First-principles data

1. SrTiO3-based perovskite alloy with 6 Nd on the Sr sublattice and 6 Al on the Ti sublattice per 8 formula units, one quasi-random cell, stress-free, space group Amm2: r2SCAN+rVV10 (remark: not checked against measurements) mean bond length of Sr 2.666 Å, shortest bond of Sr 2.455 Å, effective coordination number of Sr 10.5, largest displacement of Sr from its ideal site 0.11 Å, mean bond length of Nd 2.580 Å, shortest bond of Nd 2.389 Å
2. (Mg, Nb) co-doped SrZrO3 perovskite (1 Mg and 2 Nb on Zr sites per 8 f.u.), most stable configuration found, cell and ions fully relaxed, P-1 symmetry: r2SCAN+rVV10 (remark: not checked against measurements) mean bond length of Sr 2.694 Å, shortest bond of Sr 2.475 Å, effective coordination number of Sr 8.5, largest displacement of Sr from its ideal site 0.25 Å, mean bond length of Mg 2.094 Å, shortest bond of Mg 2.035 Å